Calculated properties

The etch step (*O)SiF3 + ClF3(g) → *OClF2 + SiF4(g) (ClF3 breaking the last Si-O back bond; once the site has reacted with 2 HF) on (101) face of low cristobalite (SiO2) bearing 4.9 F atoms per nm² (computational cell spanning 1.63 nm² in the surface plane) was studied in HSE06-D3(BJ)//r2SCAN+rVV10 with a ωB97M-V cluster correction (remark: not checked against measurements; a better way to the gas may need less; other bonds change too), where its energy required to desorb the volatile reaction product equals 0.25 eV.
Within RPBE//r2SCAN+rVV10, the etch step *SH + *SH → *S + H2S(g) (H2S forming from SH and a neighbouring SH; once the site has reacted with 2 HF) on bare zinc-blende ZnS(110) (simulation cell with a 1.22 nm² cross-section parallel to the surface) (remark: not checked against measurements) is found to have a reaction energy of the product desorption step of 0.23 eV.